Al<sub>4</sub>P<sub>2</sub>AsSb (I-4)
functional: HSE06
calculated band gap: 1.84 eV